Computed values

SrGaSnH (space group P3m1) was studied in GGA-PBEsol (remark: without LO-TO splitting), where its highest optical phonon frequency at Γ equals 1191 1/cm.